We ran r2SCAN on bismuth scandate (BiScO₃) (R3c) and found that its B_0 is 84 GPa. We ran r2SCAN+rVV10 on K₂O₆TeTi (P3̄1c) and found that its B_0 is 82 GPa. We ran r2SCAN+rVV10 on Cu₂Sn₂Sr (C2/m) and found that its B_0 is 65 GPa. We ran r2SCAN on Al₇O₄₈PtW₁₂ (P1) and found that its B_0 is 36 GPa. We ran r2SCAN on Sc4Rh7Ge6 (Im-3m) and found that its B_0 is 166 GPa. We ran r2SCAN+rVV10 on double perovskite Ba₂MgO₆U and found that its B_0 is 121 GPa. We ran r2SCAN on 6H-BaTcO3 (P63/mmc) and found that its B_0 is 141 GPa. When Be₃₅CuSe₃₆ (Cm) is calculated with r2SCAN, the B_0 is 61 GPa. We ran r2SCAN+rVV10 on AlNO₂Zn₂ (Cmc2₁) and found that its B_0 is 172 GPa. We ran PBEsol on BeSiZr (P6₃/mmc) and found that its B_0 is 147 GPa. When Ba₃GeO₅ (P4/ncc) is calculated with r2SCAN, the B_0 is 62 GPa. We ran r2SCAN on Al₂Mn₃Th (P6/mmm) and found that its B_0 is 76 GPa. We ran r2SCAN+U on Co₅Li₆O₂₈P₈ (P1̄) and found that its B_0 is 91 GPa. We ran r2SCAN on Rh₄Sc₃Si₄ (Immm) and found that its B_0 is 171 GPa. We ran r2SCAN on Ag2CdGeS4 (Pc) and found that its B_0 is 58 GPa. We ran r2SCAN on NaNd₄Se₅ (I4/m) and found that its B_0 is 67 GPa.